Simulation summary

Task: estimate the HSE06 result for N on O's site in amorphous Ga-Zn oxide (Ga:Zn = 1:2) (at an O site originally bonded to Ga at 1.77 Å, Zn at 1.90 Å, Zn at 1.96 Å) (remark: a learned potential made the glass; not checked against measurements, and a related check on crystals missed; one site in one model).
Answer: (-/+) CTL above the VBM 1.92 eV

Q: What does DD-r2SCAN give for a defect pair of a Be substitutional on Ga and a Zn substitutional on Ga (Be_Ga–Zn_Ga) in hexagonal gallium nitride (net magnetization 1 μB (q = -1), 0 μB (q = -2)) (remark: the pair isn't bound at some charges)?
A: The (2-/-) CTL above the VBM is 1.32 eV and the (2-/-) CTL below the CBM is 2.37 eV.

Q: What does HSE06 give for a defect pair of a S substitutional on O and a S substitutional on O (S_O–S_O) in m-hafnium oxide (most stable geometry for each charge state) (remark: not checked against measurements)?
A: The (-/0) CTL above the VBM is 5.48 eV, the pressure derivative of the (0/-1) level position above the valence-band maximum is 21 meV/GPa and the pressure dependence of the (0/-1) level depth below EC, d(EC − ET)/dP is -20 meV/GPa.

Task: estimate the HSE06 result for substitutional Si on the Ge site in a freestanding puckered GeS monolayer (remark: one charge is never the lowest in HSE06 (negative U); an unsure charge correction; such values missed their lab check).
Answer: (2-/-) CTL above the VBM 2.54 eV, (2-/-) CTL below the CBM -0.08 eV and Fermi-level position of the -1/-2 charge-state transition, with the vacuum level as zero -3.05 eV

Q: What does DD-r2SCAN give for Sc on Hf's site in HfSiO4 (I41/amd) (net spin 1 μB at charge 0 and 0 μB at charge -1) (remark: the same atoms are lower as another defect)?
A: The (-/0) CTL above the VBM is 1.12 eV and the (-/0) CTL below the CBM is 7.46 eV.

Task: estimate the r2SCAN with HSE06 band edges + a polaron self-interaction correction result for a Sr substitutional on Hf (Sr_Hf) in HZO (HfZrO4) (P21) (alloy with ordered site occupancies) (remark: a charge may not be stable; the host's gap may be too narrow; the carriers probably lie mostly on the host's atoms).
Answer: (2-/-) CTL above the VBM 1.25 eV and (2-/-) CTL below the CBM 4.46 eV

Q: What does DD-RSH-CAM give for Pb on Zn's site in Zn4SeS3 (P-43m) (an ordered alloy) (remark: spin-orbit coupling matters here, and is left out)?
A: The (+/2+) CTL above the VBM is 1.07 eV, the (+/2+) CTL below the CBM is 2.64 eV, the (0/+) CTL above the VBM is 1.45 eV and the (0/+) CTL below the CBM is 2.25 eV.

Q: What does DD-r2SCAN give for Be on Ga's site next to Cl on O's site in beta-Ga2O3 (C2/m) (in its lowest form at each charge) (remark: not checked against measurements)?
A: The (0/+) CTL above the VBM is 1.23 eV, the pressure derivative of the (+1/0) level position above the valence-band maximum is -16 meV/GPa and the pressure dependence of the (+1/0) level depth below EC, d(EC − ET)/dP is 61 meV/GPa.